Simulation summary

compound, system, method, remark, calculated bandgap (applied E-field = 0 V/nm) [eV]
3-layer stack of BN in Ab Bc Ca stacking, "anions in capital letters, lowest plane first, electric field D/ε0 applied along the stacking axis, positive bottom to top, atoms not allowed to move", HSE06 on r2SCAN+rVV10 geometries, not checked against measurements, 5.588